Calculated properties

r²SCAN+rVV10 predicts that monoclinic Na5AuSe12 [P2_1, No. 4] has a mean Bader charge (Na) of 0.85 e, a mean Bader charge (Au) of 0.11 e and a mean Bader charge (Se) of -0.36 e. r2SCAN gives tetragonal YCuGa3 [I4mm, No. 107] a mean Bader charge (Y) of 1.67 e, a mean Bader charge (Cu) of -0.68 e and a mean Bader charge (Ga) of -0.33 e. r²SCAN+rVV10 predicts that monoclinic BiSn4Te2Se [P2/m, No. 10] has a mean Bader charge (Bi) of -0.37 e, a mean Bader charge (Sn) of 0.63 e, a mean Bader charge (Te) of -0.63 e and a mean Bader charge (Se) of -0.88 e. r2SCAN gives tetragonal Y5Pt2As [I4/mcm, No. 140] a mean Bader charge (Y) of 1.49 e, a mean Bader charge (Pt) of -2.54 e and a mean Bader charge (As) of -2.13 e.